Computed values

HfSiC2 (P3m1), +2% strain along [0001], no Poisson relaxation / DFT-r2SCAN / effective mass of electrons 0.39 mₑ